Simulation summary

## a-SiO2 with 4.1 surface OH sites per nm², band of the Si-O stretch of OH bonded to Si (the 3rd highest in wavenumber of 3 such; one mode per cell) at the reacting site before the step O-H* + O-SiMe2(NMe2)* → (O)2SiMe2* + HNMe2 (earlier: SiMe2(NMe2)2 binds at O-H and loses NMe2 as HNMe2), slab model with a cell area of 1.5 nm²
r²SCAN+rVV10 results
remark: one small patch, and a learned potential made the glass
mean length of the stretching bonds: 1.630 Å
Cartesian force constant between the bond's two atoms (along the bond): 25.8 eV/Å²